{"formula": "Zr2GaN", "sg": "P6_3/mmc", "case": "boron dissolved at low concentration", "xc": "r²SCAN", "ΔH_sol(B on N site) [eV]": -1.09, "heat of solution of boron on the nitrogen sublattice at the solubility limit [eV]": 0.21, "ΔV per B-for-N substitution [Å^3]": 6.9}